Calculated properties

Bi12HfO20 (space group R3)
functional: r²SCAN
enthalpy of formation: -1.5 eV atom⁻¹

tetragonal Tb5SiSe4 (space group #87)
functional: r²SCAN
enthalpy of formation: -1.9 eV atom⁻¹

orthorhombic Ag2SnTe2S (space group #36)
functional: r2SCAN+rVV10
enthalpy of formation: -0.2 eV atom⁻¹

orthorhombic InBrF2 (space group #74)
functional: r2SCAN+rVV10
enthalpy of formation: -2.1 eV atom⁻¹

Al2Ge3O9 (space group P321)
functional: r²SCAN
enthalpy of formation: -2.3 eV atom⁻¹

rhombohedral CaPbCdHfO6 (space group #146)
functional: r²SCAN
enthalpy of formation: -2.3 eV atom⁻¹

tetragonal Mn4Fe4Si7 (space group #139)
functional: r²SCAN
enthalpy of formation: -0.2 eV atom⁻¹

tetragonal Ni29Al5P5 (space group #99)
functional: r²SCAN
enthalpy of formation: -0.5 eV atom⁻¹

hexagonal CoRu3 (space group #187)
functional: r²SCAN
enthalpy of formation: 0.1 eV atom⁻¹

LiTh2N3 (space group Immm)
functional: r²SCAN
enthalpy of formation: -1.5 eV atom⁻¹

tetragonal RuTa2O6 (space group #136)
functional: r2SCAN+U
enthalpy of formation: -2.6 eV atom⁻¹

cubic Ca3PI3 (space group #214)
functional: r²SCAN
enthalpy of formation: -1.8 eV atom⁻¹

tetragonal AlHfTaO6 (space group #102)
functional: HSE06
enthalpy of formation: -3.2 eV atom⁻¹

orthorhombic InAlN2 (space group #26)
functional: r2SCAN+rVV10
enthalpy of formation: -0.9 eV atom⁻¹

monoclinic Rb5Ti4O6F9 (space group #12)
functional: HSE06
enthalpy of formation: -3.1 eV atom⁻¹

orthorhombic CaAgSF (space group #72)
functional: r2SCAN+rVV10
enthalpy of formation: -2.3 eV atom⁻¹